We ran RPBE ΔSCF on r2SCAN+rVV10 geometries on a surface Ti atom (bonded to 5 N, and to N of the adsorbate; level with the adsorbate-free surface's top heavy atom; one of 3 alike) beside the adsorbed product of the step ZrCp(NMe2)3 → Zr(C5H5)(NMe2)2* + NMe2* on bare TiN (100) substrate (coverage 0.86 per nm²) (remark: its lab check passed, but had no case like this; the program warned about the relaxation's electronic state; the product may have lower forms) and found that its ΔBE(Ti 2p3/2) vs. the substrate peak is 0.07 eV.
We ran PBEsol ΔSCF on r2SCAN+rVV10 geometries on a Ti atom (in Cl2Ti; bonded to 2 Cl, and to 4 Co of the surface) of the adsorbed product of the step TiCl3* → TiCl2* + Cl* (earlier: TiCl4 dissociates at its bond to Cl) on bare (0001)-oriented cobalt surface (coverage 1.19 per nm²) (remark: not checked against measurements; the product may have lower forms; about the mean of a spin-split line; less sure for a transition metal in a compound) and found that its Ti 2p3/2 BE shift from Ti with 4 bonded Cl neighbors in TiCl4 vapor (WF of the adsorbate-free surface added) is -5.20 eV.
We ran HSE06 ΔSCF on r2SCAN+rVV10 geometries on a Ti atom (in C6H15O3Ti; bonded to 3 O, and to 2 O of the surface) of the adsorbed product of the step O-Ti(OiPr)3* + H2O → O-Ti(OH)(OiPr)2* + iPrOH (earlier: Ti(OiPr)4 binds at O-H and loses OiPr as iPrOH) on hydroxylated (-111) surface of monoclinic HfO2 with 2.3 terminal and 2.3 bridging OH groups per nm² (coverage 0.76 per nm²) (remark: not checked against measurements; the product may have lower forms; less sure for a transition metal in a compound) and found that its core-level Ti 2p3/2 binding-energy shift (relative to Ti bonded to 4 O in gaseous Ti(OiPr)4) is 0.22 eV.
We ran HSE06 ΔSCF on r2SCAN+rVV10 geometries on a Ti atom (in C6H15O3Ti; bonded to 3 O, and to 3 O of the surface) of the adsorbed product of the step O-Ti(OiPr)3* + H2O → O-Ti(OH)(OiPr)2* + iPrOH (earlier: Ti(OiPr)4 binds at O-H and loses OiPr as iPrOH) on amorphous Ta2O5 bearing 4.7 OH groups per square nanometer (coverage 0.79 per nm²) (remark: not checked against measurements; one small patch, and a learned potential made the glass; the surface is metastable, as it has a lower form; the product may have lower forms; less sure for a transition metal in a compound) and found that its core-level Ti 2p3/2 binding-energy shift (relative to Ti bonded to 4 O in gaseous Ti(OiPr)4) is -0.05 eV.
When a surface Ti atom (bonded to 5 O, and to N of the adsorbate; 0.4 Å below the adsorbate-free surface's top heavy atom) beside the adsorbed product of the step SiH3* → SiH2* + H* (earlier: SiH3(NiPr2) dissociates at its bond to NiPr2) on TiO2(101) (anatase, clean surface) (coverage 0.86 per nm²) is calculated with r2SCAN ΔSCF on r2SCAN+rVV10 geometries (remark: its lab check passed, but had no case like this; the product may have lower forms; less sure for a transition metal in a compound), the ΔBE(Ti 2p3/2) vs. the substrate peak is -0.67 eV, the initial-state part of BE(Ti 2p3/2) − BE(substrate Ti 2p3/2) is -0.57 eV and the final-state term of ΔE_B(Ti 2p3/2) relative to the substrate peak is -0.10 eV.
We ran r2SCAN ΔSCF on r2SCAN+rVV10 geometries on a Ti atom (bonded to 4 N, and to 2 Al of the surface) of intact adsorbed Ti(NMe2)4 on bare (111)-oriented aluminum surface (coverage 0.91 per nm²) (remark: not checked against measurements; partly dissociated, with a bond stretched by over 18%; less sure for a transition metal in a compound) and found that its core-level Ti 2p3/2 binding-energy shift (relative to Ti bonded to 4 N in gaseous Ti(NMe2)4, after adding the adsorbate-free surface's work function) is -1.32 eV, its initial-state part of the Ti 2p3/2 shift (relative to Ti bonded to 4 N in gaseous Ti(NMe2)4, after adding the adsorbate-free surface's work function) is 1.93 eV and its final-state (screening) part of the Ti 2p3/2 shift (relative to Ti bonded to 4 N in gaseous Ti(NMe2)4, after adding the adsorbate-free surface's work function) is -3.25 eV.
We ran HSE06 ΔSCF on r2SCAN+rVV10 geometries on a Ti atom (in C6H18N3Ti; bonded to 3 N, and to O of the surface) of the adsorbed product of the step O-H* + Ti(NMe2)4 → O-Ti(NMe2)3* + HNMe2 on hydroxylated bixbyite Y2O3(111), with 3.1 bridging OH per nm² (coverage 0.52 per nm²) (remark: not checked against measurements; the product may have lower forms; less sure, as electrons probably drifted into a level that the hole pulls down; less sure for a transition metal in a compound) and found that its core-level Ti 2p3/2 binding-energy shift (relative to Ti bonded to 4 N in gaseous Ti(NMe2)4) is -0.31 eV.
We ran r2SCAN ΔSCF on r2SCAN+rVV10 geometries on a Ti atom (bonded to 4 O, and to Ir of the surface) of intact adsorbed Ti(OMe)4 on bare (111)-oriented iridium surface (coverage 0.98 per nm²) (remark: not checked against measurements; less sure for a transition metal in a compound) and found that its core-level Ti 2p3/2 binding-energy shift (relative to Ti bonded to 4 O in gaseous Ti(OMe)4, after adding the adsorbate-free surface's work function) is -1.58 eV, its initial-state part of the Ti 2p3/2 shift (relative to Ti bonded to 4 O in gaseous Ti(OMe)4, after adding the adsorbate-free surface's work function) is 1.60 eV and its final-state (screening) part of the Ti 2p3/2 shift (relative to Ti bonded to 4 O in gaseous Ti(OMe)4, after adding the adsorbate-free surface's work function) is -3.18 eV.